Formula  Symmetry  Theory  Density [g/cm³]  Energy above competing phases [meV/atom]  Cohesive energy [eV/atom]  experiment
magnesium orthosilicate  Cmc21  DFT-r2SCAN  3.85  208  5.65  Mg2SiO4 (forsterite, Pnma): density = 3.214 g/cm³ (298 K)